Calculated properties

1. a-InGaZnO (In:Ga:Zn = 4:1:1), In atom (bonded to 6 O; 3.07 Å from the defect) at an O vacancy (charge +2; the missing O was bonded to 4 In; nearest metals In at 2.2 Å, In at 2.5 Å, In at 2.5 Å, In at 2.6 Å and In at 3.1 Å): HSE06 on r2SCAN geometries (remark: such values missed their lab check, which had only other elements; a learned potential made the glass) ¹¹⁵In quadrupolar coupling constant C_Q -163 MHz
2. InGaZnO<sub>4</sub> (amorphous, low density, 5.53 g/cm³), Zn atom (neighbours O at 1.87, 1.92 and 1.98 Å; nearest metal In at 2.68 Å; 2.61 Å from the defect) at an O vacancy holding one H (charge 0; as H on metal; the missing O was bonded to 2 In, 1 Ga and 1 Zn; nearest metals Ga at 1.8 Å, In at 2.0 Å, In at 2.5 Å, Zn at 2.6 Å and In at 3.2 Å): HSE06 on r2SCAN geometries (remark: a learned potential made the glass; this form is never the stable one in HSE06) s-orbital spin population in the atom's PAW sphere 0.020 electrons, p-projected spin density integrated over the atomic PAW sphere 0.043 electrons, d-projected spin population within the atomic PAW sphere 0.021 electrons
3. •Si≡Si3 defect near the HfSiO<sub>4</sub>/Si(001) interface, 0.5 Å into the Si from interface 2, the lower (001) face of Si against HfSiO4, total charge 0, reaction: Si• + H2 → Si-H + H: RPBE (remark: one path at one site in one model; an end point may not be fully relaxed; the same calculation in HSE06 missed its lab check) reaction energy at infinite separation of reactants and products 1.28 eV
4. interstitial H near the interface of pseudomorphic Ge on Si(001), 0.0 Å into the Si from interface 1, bonded to 1 Ge + 1 Si at charge +1, bonded to 1 Si at charge -1: TASK (remark: one site in one model; one charge is only metastable; the same calculation in HSE06 missed its lab check) +1/-1 trap level above the germanium valence band edge -0.19 eV, 0/-1 trap level above the germanium valence band edge -0.39 eV
5. the reaction (CH3)3CNH2* → (CH3)3CNH* + H* on Mo(110) precovered with 2.3 acac per nm², 1.75 nm² cell, acac: acetylacetonate: optB88-vdW//rev-vdW-DF2 (remark: the same calculation in rev-vdW-DF2 missed its lab check on clean surfaces' barriers; the layer has a lower arrangement that the search missed; the barrier may be too high, as the path starts above the reactants' lowest state; any barrier to entering the layer is left out) TS energy vs. gas-phase reactant 0.19 eV
6. Ni(111) (one adatom), reaction NiCl2(N2H4)* + N2H4(g) → NiCl2(N2H4)2* at the added Ni atom (originally bonded to 3 Ni), simulation cell with a 1.30 nm² cross-section parallel to the surface: r2SCAN+rVV10 (remark: not checked against measurements; a state may be metastable) reaction energy for uptake of the ligand -1.55 eV
7. Pt2 Si1 (I4/mmm), unsupported (001) film with a thickness of 0.4 nm, made, 3 atomic planes, both outermost planes Si, [010] transport at 300 K: RPBE on rescaled r2SCAN geometries (remark: not checked against measurements) G<sub>ball</sub>/W 1.57 G₀/nm, area-specific ballistic conductance G<sub>bal</sub>/A 0.302 ×10¹⁵ S/m², (G<sub>bal</sub>/A)/(G<sub>bal</sub>/A)_bulk 0.617, σ/σ<sub>bulk</sub> (same constant τ) 0.479
8. (2×2)-O/Ru(0001) (0.25 ML, hcp hollow), Si atom (bonded to 3 O and C) of intact adsorbed (3-aminopropyl)triethoxysilane, surface coverage 0.57 nm⁻²: PBEsol ΔSCF on r2SCAN+rVV10 geometries (remark: not checked against measurements) core-level Si 2p3/2 binding-energy shift (relative to Si bonded to 3 O and C in gaseous APTES, after adding the adsorbate-free surface's work function) 0.77 eV
9. (2×1)-reconstructed silicon (100) surface with one bromine atom bonded to each dimer atom, one impact of a neutral 5 eV F atom, perpendicular incidence, path 0.93 Å from Br lying 2.1 Å above the top and 0.70 Å from Si lying at the top itself, slab temperature 0 K: r2SCAN molecular dynamics (remark: not checked against measurements; one trajectory, not a mean) kinetic energy of the scattered F 1.43 eV, retained energy fraction of reflected F 28.5 %, exit angle of the scattered F from the surface normal 37 degrees, scattering angle θ of reflected fluorine (from the direction of incidence) 143 degrees
10. In-Ga-O in the amorphous phase (In:Ga at. ratio 2:1), O atom (bonded to 2 In and 1 Ga; 3.75 Å from the defect) at interstitial H (charge +1; as a hydroxyl; nearest metals Ga at 2.4 Å, In at 2.6 Å, Ga at 2.7 Å, In at 2.7 Å and Ga at 2.8 Å): LAK on r2SCAN geometries (remark: such values missed their lab check; a learned potential made the glass) NQCC C_Q for ¹⁷O 4.38 MHz
11. bare Ge(100), with buckled dimers (p(2×2)), As atom (bonded to 3 H, and to Ge of the surface) of intact adsorbed AsH3, coverage 0.78 per nm²: PBEsol ΔSCF on r2SCAN+rVV10 geometries (remark: its lab check passed, but had no case like this; its calibration, in a metal, may not carry over; at best metastable, as a reacted form is lower) As 3d5/2 BE (vs. E<sub>vac</sub> of the adsorbate-free surface, one-point calibration to experiment) 48.04 eV
12. FeSi-type RuSi (P213), interstitial Ag: r2SCAN with HSE06 band edges (remark: an unsure finite-size correction; a lower state may be missing; this method missed its lab check on levels) zero-phonon line energy E<sub>ZPL</sub> for capture of a hole by the defect with charge -1 0.50 eV
13. inward migration of B at the ZrSi<sub>2</sub>(021) surface with Si termination, axes c < a < b, 1.6 B atoms/nm², from its most stable site up to 2.58 Å deep to that 2.58 to 5.16 Å deep: rev-vdW-DF2 (remark: not checked against measurements; metastable, as a structure with a displaced host atom lies lower; the saddle leads to a state with a displaced host atom) E<sub>a</sub> (overall, without ZPE) 1.29 eV, ΔE<sub>ZPE</sub> (transition state minus initial state) -0.01 eV, attempt frequency ν<sub>0</sub> (T = 300 °C) 4.9e+12 s⁻¹
14. Mg1 O1, B-on-Mg substitution neighboring an O vacancy (B<sub>Mg</sub>–V<sub>O</sub>), Cs geometry, charge q = 0: PBEsol at r2SCAN's lattice average distance between the defect B atom and 2 neighboring O atoms 1.507 Å
15. perovskite (BaZrO<sub>3</sub>)_8 cell with 1 O missing and Er occupying 2 of the Zr positions, lowest-energy ordering among those sampled, stress-free, SG Pmm2, pseudocubic lattice parameters ordered a ≤ b ≤ c: LDA (remark: not checked against measurements) cell length a 4.144 Å, b-axis length 4.167 Å, lattice parameter c 4.191 Å, volume per f.u. 72.37 Å³, average bond angle at anions shared by neighboring octahedra 167.3 degrees
16. monoclinic ZrO2 (P21/c), Ta on Zr's site next to interstitial H, charge -1, spin 1/2, about C1 symmetry, nucleus: Zr with 7 O at 2.07 to 2.26 Å, 3.53 Å from the atom with the most spin: DD-PBE0 on HSE06 geometries (remark: hardly checked against measurements for such a metal; the isotropic part lacks core polarization) anisotropic component (A∥ − A<sub>iso</sub>)/2 of the ⁹¹Zr hyperfine tensor -0.35 MHz